Simulation summary

Within r²SCAN+U, with HSE06's ε∞, Na14Cu7Ti5Sn2O28 (P2/m) is found to have a highest optical phonon frequency for q → 0 including the nonanalytic term of 674 1/cm and a static birefringence Δn(0) of 3.16.